PBEsol + Boltzmann transport with a constant mean free path gives hexagonal Cu9Mg2Y in P63/mmc (r2SCAN-optimized geometry) (remark: not checked against measurements) a three-axis-averaged transverse orbital Δρ/ρ(0) at Bℓ = 100 T nm (ℓ the mean free path) of 11 %, a three-axis-averaged transverse orbital Δρ/ρ(0) at Bℓ = 1000 T nm (ℓ the mean free path) of 180 %, an orbital magnetoresistance with field parallel to current (average of three axes, B times mean free path = 100 T nm) of 5.1 % and an orbital magnetoresistance with field parallel to current (average of three axes, B times mean free path = 1000 T nm) of 55 %.
ωB97M-V//ωB97X-D3(BJ) predicts that the gas-phase dissociative ionization e⁻ + Co(C2Me2)(CO)2(NO) → Co(C2Me2)(CO)2⁺ + NO + 2 e⁻ (C2Me2: 2-butyne) (remark: not checked against measurements; far from the other functionals; spin-contaminated) has a reaction threshold energy from thermochemistry at 0 K of 7.34 eV.
optB88-vdW//rev-vdW-DF2 predicts that the reaction Al(iPr-amd)(C2H5)* → Al(C2H5)* + iPr-amd* on Al/Cu-terminated η2-CuAl(001) (axes b < c < a) (iPr-amd: N,N'-diisopropylacetamidinate) (remark: the same calculation in rev-vdW-DF2 missed its lab check; a much lower path may exist) has an activation energy from the adsorbed reactant of 1.27 eV.
HSE06 ΔSCF gives an O atom (bonded to 1 Ga at 1.85 Å, 1 Zn at 1.89 Å and 1 In at 2.19 Å; 3.6 Å from the defect's centre; 1.7 Å into the amorphous In3GaZn2O8 from the interface) at an In vacancy with added H (charge -2; 2.3 Å into the amorphous In3GaZn2O8 from the interface) in a stack of amorphous In3GaZn2O8 with an amorphous Al2O3 overlayer (remark: atoms' shifts narrowly missed their lab check; one small model of the interface; includes a wider rearrangement of the stack; atoms move off their sites) an O 1s binding energy shift relative to the average inside the defect-free amorphous In3GaZn2O8 of -0.67 eV.